We ran HSE06 ΔSCF on r2SCAN+rVV10 geometries on a surface Hf atom (bonded to 6 O, and to N of the adsorbate; 1.0 Å below the adsorbate-free surface's top heavy atom; one of 2 alike) beside intact adsorbed Hf(NMe2)4 on hydroxylated monoclinic HfO2(001), with 7.6 bridging OH per nm² (coverage 0.95 per nm²) (remark: its lab check passed, but had no case like this; at best metastable, as a reacted form is lower; less sure for a transition metal in a compound) and found that its ΔE_B(Hf 4f7/2) relative to the substrate line is -0.13 eV.